Calculated properties

Crystal  Space group  System  Theory  Theoretical E_gap [eV]
Pd2 Ta1  Immm, No. 71  +3.6% equibiaxial strain in (001), other strain components zero  DFT-HSE06  0.00